Q: What does r²SCAN+rVV10 give for the reaction [C2H4S2]H* + Hf(NMe2)4 → [C2H4S2]Hf(NMe2)3* + HNMe2 (Hf(NMe2)4 = tetrakis(dimethylamido)hafnium) at a full inhibitor layer of 1,2-ethanedithiol (bound by ethanedithiol + OH* → C2H5S2* + H2O; 3.3 per nm²) on a-HfO2 with an OH site density of 6.7 sites/nm² (in-plane cell area 1.19 nm²) (remark: one patch of a glass that a learned potential made)?
A: The Bader charge of the reacting S atom at the transition state is -0.40 e, the Bader charge of the reacting H atom at the transition state is 0.23 e, the Bader charge of the reacting Hf atom at the transition state is 2.43 e and the Bader charge of the reacting N atom at the transition state is -1.22 e.